DFT results

amorphous Ge31In18S41Te10 was studied in r2SCAN with HSE06's shift (remark: a learned potential made the glass; this method failed a lab check: Tauc gap, between like materials), where its calculated optical band gap (Tauc) equals 0.744 eV.

Within r2SCAN with HSE06's shift, amorphous HfO$_2$–Al$_2$O$_3$ (95.3 mol% HfO$_2$, 4.7 mol% Al$_2$O$_3$) (remark: a learned potential made the glass) is found to have a calculated optical band gap (Tauc) of 5.528 eV and a refractive index n at λ = 633 nm of 2.049.

amorphous Ge$_{27}$Sb$_{34}$Se$_{39}$ (at.%) was studied in r2SCAN with HSE06's shift (remark: a learned potential made the glass; this method failed a lab check: Tauc gap, between like materials), where its calculated optical band gap (Tauc) equals 0.517 eV.

amorphous Ge$_{33}$Se$_{20}$S$_{47}$ (at.%) was studied in r2SCAN with HSE06's shift (remark: a learned potential made the glass; this method failed a lab check: Tauc gap, between like materials), where its calculated optical band gap (Tauc) equals 2.090 eV.

Within r2SCAN with HSE06's shift, amorphous GeO$_2$-ZrO$_2$-HfO$_2$ (molar ratio 40:40:20) (remark: a learned potential made the glass) is found to have a calculated optical band gap (Tauc) of 5.177 eV and a refractive index n at λ = 633 nm of 1.999.

amorphous Ge$_{31}$Sb$_{11}$S$_{58}$ (at.%) was studied in r2SCAN with HSE06's shift (remark: a learned potential made the glass; this method failed a lab check: Tauc gap, between like materials), where its calculated optical band gap (Tauc) equals 1.645 eV.

amorphous Ta$_2$O$_5$–Al$_2$O$_3$–Bi$_2$O$_3$ (59 mol% Ta$_2$O$_5$, 28 mol% Al$_2$O$_3$, 13 mol% Bi$_2$O$_3$) was studied in r2SCAN with HSE06's shift (remark: a learned potential made the glass), where its calculated optical band gap (Tauc) equals 4.620 eV and its refractive index n at λ = 633 nm equals 2.008.

amorphous Si$_{0.95}$Zr$_{0.05}$O$_{0.29}$N$_{1.14}$ was studied in r2SCAN with HSE06's shift (remark: a learned potential made the glass), where its calculated optical band gap (Tauc) equals 3.773 eV and its refractive index n at λ = 633 nm equals 1.997.

amorphous Si89B11 oxide was studied in r2SCAN with HSE06's shift (remark: a learned potential made the glass), where its calculated optical band gap (Tauc) equals 8.125 eV and its refractive index n at λ = 633 nm equals 1.454.

amorphous SnO$_2$–WO$_3$–In$_2$O$_3$ (77.2 mol% SnO$_2$, 16.9 mol% WO$_3$, 5.8 mol% In$_2$O$_3$) was studied in r2SCAN with HSE06's shift (remark: a learned potential made the glass), where its calculated optical band gap (Tauc) equals 3.169 eV and its refractive index n at λ = 633 nm equals 2.078.

Within r2SCAN with HSE06's shift, amorphous Ge$_{32}$Te$_{68}$ (at.%) (remark: a learned potential made the glass; this method failed a lab check: Tauc gap, between like materials) is found to have a calculated optical band gap (Tauc) of 0.479 eV.

Within r2SCAN with HSE06's shift, amorphous Ti65Zr27Si8 oxide (remark: a learned potential made the glass) is found to have a calculated optical band gap (Tauc) of 4.045 eV and a refractive index n at λ = 633 nm of 2.307.

amorphous As$_{27}$Sb$_{23}$Se$_{50}$ (at.%) was studied in r2SCAN with HSE06's shift (remark: a learned potential made the glass; this method failed a lab check: Tauc gap, between like materials), where its calculated optical band gap (Tauc) equals 1.200 eV.

amorphous SiO$_2$–Al$_2$O$_3$–P$_2$O$_5$ (88.3 mol% SiO$_2$, 7.3 mol% Al$_2$O$_3$, 4.5 mol% P$_2$O$_5$) was studied in r2SCAN with HSE06's shift (remark: a learned potential made the glass), where its calculated optical band gap (Tauc) equals 7.365 eV and its refractive index n at λ = 633 nm equals 1.492.

amorphous Ge$_{38}$Sb$_{24}$Se$_{38}$ (at.%) was studied in r2SCAN with HSE06's shift (remark: a learned potential made the glass; this method failed a lab check: Tauc gap, between like materials), where its calculated optical band gap (Tauc) equals 0.615 eV.

amorphous Si$_{0.72}$Al$_{0.15}$Zr$_{0.13}$O$_{0.7}$N$_{0.82}$ was studied in r2SCAN with HSE06's shift (remark: a learned potential made the glass), where its calculated optical band gap (Tauc) equals 3.939 eV and its refractive index n at λ = 633 nm equals 1.937.

Within r2SCAN with HSE06's shift, amorphous HfO$_2$–Al$_2$O$_3$ (94.2 mol% HfO$_2$, 5.8 mol% Al$_2$O$_3$) (remark: a learned potential made the glass) is found to have a calculated optical band gap (Tauc) of 5.467 eV and a refractive index n at λ = 633 nm of 2.049.

amorphous Sn70Ga25Ge5 oxide was studied in r2SCAN with HSE06's shift (remark: a learned potential made the glass), where its calculated optical band gap (Tauc) equals 2.526 eV and its refractive index n at λ = 633 nm equals 2.015.

amorphous SiO$_2$–GeO$_2$–B$_2$O$_3$ (66.7 mol% SiO$_2$, 25.8 mol% GeO$_2$, 7.5 mol% B$_2$O$_3$) was studied in r2SCAN with HSE06's shift (remark: a learned potential made the glass), where its calculated optical band gap (Tauc) equals 6.383 eV and its refractive index n at λ = 633 nm equals 1.505.

amorphous Si$_{0.78}$Zr$_{0.22}$O$_{0.56}$N$_{0.96}$ was studied in r2SCAN with HSE06's shift (remark: a learned potential made the glass), where its calculated optical band gap (Tauc) equals 3.508 eV and its refractive index n at λ = 633 nm equals 2.067.

Within r2SCAN with HSE06's shift, amorphous HfO$_2$-TiO$_2$-ZrO$_2$ (molar ratio 54:24:22) (remark: a learned potential made the glass) is found to have a calculated optical band gap (Tauc) of 4.357 eV and a refractive index n at λ = 633 nm of 2.194.

Within r2SCAN with HSE06's shift, amorphous Ge$_{29}$Si$_{21}$Te$_{27}$Se$_{23}$ (at.%) (remark: a learned potential made the glass; this method failed a lab check: Tauc gap, between like materials) is found to have a calculated optical band gap (Tauc) of 0.898 eV.

Within r2SCAN with HSE06's shift, amorphous SiO$_2$–CaO (93 mol% SiO$_2$, 7 mol% CaO) (remark: a learned potential made the glass) is found to have a calculated optical band gap (Tauc) of 7.230 eV and a refractive index n at λ = 633 nm of 1.492.

Within r2SCAN with HSE06's shift, amorphous B65Al19Si10Mg6 oxide (remark: a learned potential made the glass) is found to have a calculated optical band gap (Tauc) of 7.329 eV and a refractive index n at λ = 633 nm of 1.490.

amorphous Si$_{0.52}$Al$_{0.48}$O$_{1.32}$N$_{0.29}$ was studied in r2SCAN with HSE06's shift (remark: a learned potential made the glass), where its calculated optical band gap (Tauc) equals 5.655 eV and its refractive index n at λ = 633 nm equals 1.669.

Within r2SCAN with HSE06's shift, amorphous Al31Ge31Ti31Si7 oxide (remark: a learned potential made the glass) is found to have a calculated optical band gap (Tauc) of 4.417 eV and a refractive index n at λ = 633 nm of 1.880.

amorphous La$_{0.39}$Al$_{0.35}$Hf$_{0.26}$O$_{0.65}$N$_{0.65}$ was studied in r2SCAN with HSE06's shift (remark: a learned potential made the glass), where its calculated optical band gap (Tauc) equals 3.428 eV and its refractive index n at λ = 633 nm equals 2.272.

Within r2SCAN with HSE06's shift, amorphous La62Hf31Si7 oxide (remark: a learned potential made the glass) is found to have a calculated optical band gap (Tauc) of 5.267 eV and a refractive index n at λ = 633 nm of 2.049.

amorphous Si$_{0.65}$Al$_{0.22}$Y$_{0.13}$O$_{0.77}$N$_{0.71}$ was studied in r2SCAN with HSE06's shift (remark: a learned potential made the glass), where its calculated optical band gap (Tauc) equals 4.806 eV and its refractive index n at λ = 633 nm equals 1.866.

amorphous Hf62Ta20La18 oxide was studied in r2SCAN with HSE06's shift (remark: a learned potential made the glass), where its calculated optical band gap (Tauc) equals 5.134 eV and its refractive index n at λ = 633 nm equals 2.096.

amorphous GeO$_2$–Bi$_2$O$_3$–SiO$_2$ (72.3 mol% GeO$_2$, 20.5 mol% Bi$_2$O$_3$, 7.2 mol% SiO$_2$) was studied in r2SCAN with HSE06's shift (remark: a learned potential made the glass), where its calculated optical band gap (Tauc) equals 4.253 eV and its refractive index n at λ = 633 nm equals 1.962.

amorphous Ga$_{12}$Ge$_{11}$As$_{28}$Se$_{49}$ (at.%) was studied in r2SCAN with HSE06's shift (remark: a learned potential made the glass; this method failed a lab check: Tauc gap, between like materials), where its calculated optical band gap (Tauc) equals 1.334 eV.